Calculated properties

r2SCAN+rVV10 run on 6-layer stack of BN in Ab Bc Ca Ab Ca Ab stacking, stacking listed bottom to top, anions in uppercase (remark: not checked against measurements) finished: interlayer binding energy Eb per interface = 21.71 meV/Å^2
optB86b-vdW run on 6-layer MoS2 multilayer stacked AbA BcB CaC AbA CaC AbA from the bottom up, stacking listed bottom to top, anions in uppercase (remark: not checked against measurements; this method probably binds layers somewhat too strongly) finished: interlayer binding energy Eb per interface = 25.23 meV/Å^2
rev-vdW-DF2 run on stack of MoSe2, WSe2 and WSe2 (bottom to top) in AbA BaB CbC stacking, site order bottom to top, uppercase = anion, coherently strained layers (remark: not checked against measurements; sensitive to the choice of valence shells) finished: interlayer binding energy Eb per interface = 22.68 meV/Å^2